Computed values

Formula, Space group, Method, Result
Ir5Nb4Sb5, "I-4, #82", r2SCAN + SOC, spin splitting of the valence band 9 meV; valence-band spin-splitting coefficient α 0.18 eV Å; conduction-electron spin splitting 8 meV; conduction band spin splitting parameter α_c 0.15 eV Å
Rb2PdTe3O12, R-3m, r²SCAN, ⟨V_Bader⟩(Rb) 26.9 Å^3; ⟨V_Bader⟩(Pd) 10.9 Å^3; ⟨V_Bader⟩(Te) 8.5 Å^3; ⟨V_Bader⟩(O) 14.0 Å^3
V3CrLi2O8, "C2/c, #15", r2SCAN+U, NN V–O separation 1.88 angstrom; NN Li–O separation 1.93 angstrom; NN Cr–O separation 1.98 angstrom
In4Li5, "P-3m1, #164", r²SCAN, incompressibility 36 GPa
MnBi2GeS6, "R3, #146", r²SCAN, antiferromagnetic ordering temperature 62 K; magnetic ordering temperature in the mean-field approximation 122 K; θ_CW -257 K; energy width of the spin-wave spectrum 22 meV; maximum spin-wave velocity 16 km s⁻¹; min. magnon speed 5.3 km s⁻¹
InHg2Au2PdLa3, "Amm2, #38", r²SCAN, colour parameter L* 79; CIELAB red-green coordinate a* 2; color parameter b* 8; CIELAB chroma C* 9
C4H6N2O, "Fdd2, #43", r2SCAN+rVV10 shifted to the HSE06 gap, threshold energy for direct absorption of 1 per micrometer 5.10 eV; calculated onset–gap separation (E_onset − E_gap) 0.01 eV; threshold energy for direct absorption of 10 per micrometer 5.29 eV; α_direct at λ = 589 nm 0.00 per μm; photovoltaic efficiency limit of a 0.5 μm film from direct optical transitions 0.0 %
NbTa3, "Fm-3m, #225", r²SCAN, Re(ε) at 633 nm -3.4; imaginary permittivity ε″ at 633 nm 7.8
Bi4Pd4Sr3, "Immm, #71", r2SCAN+rVV10, bandwidth of hyperbolic dispersion 0.14 eV; average imaginary part of the interband relative permittivity (800–2500 nm) 21
In3Ag2IrY3, "P-62m, #189", r²SCAN, ⟨V_Bader⟩(Y) 16.6 Å^3; ⟨V_Bader⟩(Ir) 26.0 Å^3; ⟨V_Bader⟩(Ag) 28.3 Å^3; ⟨V_Bader⟩(In) 23.8 Å^3
In4AuAg3Ba2, "P-4m2, #115", r²SCAN, worst-axis resistivity scaling figure of merit ρ_0 × λ 48.1 ×10⁻¹⁶ Ω m²
RuNaRb2F6, "Fm-3m, #225", r²SCAN, formation energy from the elements -2.66 eV atom⁻¹